Simulation summary

Task: estimate the PBE result for NbMoAs2 (P21/m).
Answer: cell volume per atom 17.3 Å^3/atom

Task: estimate the PW91+SOC result for Y2PtAuZn2 (#99) (1 + 1 superlattice).
Answer: N(E) within ~0.4 eV of E_F 0.410 states/eV per atom

Task: estimate the PET-MAD-S 1.6 (machine-learned potential) result for PdAuCu2Sn4 (#25) (2 + 2 superlattice).
Answer: compression modulus 85 GPa

Task: estimate the SCAN result for a sheet of C (remark: doubtful).
Answer: work function Φ 4.29 eV

Task: estimate the PBE+D3(BJ) result for Sb2SSeI2 (#31).
Answer: electron band mass 0.33 m0

Q: What does PBEsol give for RuCoZnSi (#216)?
A: The crystal density is 8.952 g/cc, the mean nearest-neighbor separation is 2.481 Å, the lattice parameter along the a axis is 5.729 Å and the average distance d_avg from Si to the 8 nearest atoms is 2.481 Å.

Q: What does CHGNet 0.3.0 (machine-learned potential) give for MnFeC2O6 (#148) (1 + 1 superlattice) (remark: not the ground state)?
A: The Voigt–Reuss–Hill shear modulus is 21.98 GPa, the polycrystalline Young's modulus (Hill) is 60.27 GPa, the ω_max(Γ) of the simulation cell is 1184 1/cm, the Poisson's ratio (Voigt–Reuss–Hill average) is 0.371, the polycrystalline longitudinal sound velocity is 5.417 km s⁻¹ and the polycrystalline shear wave velocity is 2.453 km s⁻¹.

Q: What does PBE give for RhNiCu (#44)?
A: The N(E) within ~0.4 eV of E_F is 1.308 states/eV per atom, the spin polarization near the Fermi level is -36.63 % and the highest spin magnetic moment among all atomic sites is 0.704 Bohr magnetons.

Task: estimate the PBE+D3(BJ) result for SnGeS2Se2 (#156) (2 + 2 superlattice).
Answer: E_form -0.32 eV/atom

Task: estimate the PBE result for MgCd2ZnTe4 (#8).
Answer: E_form -0.55 eV/atom

Q: What does PBEsol give for K2Cd2PSb (P3m1) (remark: doubtful: it includes the strain energy of another functional's geometry)?
A: The E_form is -0.24 eV/atom.

In the lab, MoSi2 (I4/mmm) shows a = 3.2, c = 7.861 Å (tetragonal CaC2 type) and a density of 6.24 g/cm³ (C11, tetragonal, X-ray).
Q: What does PBEsol give for α-molybdenum disilicide?
A: The lattice parameter along the a axis is 3.194 Å, the lattice constant c is 7.829 Å, the crystal density is 6.325 g/cc, the mean nearest-neighbor separation is 2.590 Å and the average distance d_avg from Mo to the 10 nearest atoms is 2.606 Å.

Task: estimate the PET-OMAD-S (machine-learned potential) result for TiMoSiGe (P3m1) (1 + 1 superlattice).
Answer: Voigt–Reuss–Hill shear modulus 66.97 GPa, polycrystalline Young's modulus (Hill) 174.2 GPa, ω_max(Γ) of the simulation cell 432.3 1/cm, Poisson's ratio (Voigt–Reuss–Hill average) 0.301, polycrystalline longitudinal sound velocity 5.929 km s⁻¹ and polycrystalline shear wave velocity 3.164 km s⁻¹

Task: estimate the PBE+D3(BJ) result for a sheet of indium monotelluride (two layers, turned 180°, Te over In).
Answer: lattice parameter along the a axis 4.307 Å, mean nearest-neighbor separation 2.824 Å, thickness t measured between outermost atomic centres 14.41 Å and vertical separation of the two layer centers 8.798 Å

Q: What does PET-OMAD-S (machine-learned potential) give for HfMoCN (#164) (4 + 4 superlattice)?
A: The cell volume per atom is 11.1 Å^3/atom.

Q: What does PBEsol give for YScAlN3 (#13) (2 + 2 superlattice) (remark: doubtful: the gap is so narrow that the bands may be inverted)?
A: The electron band mass is 0.27 m0.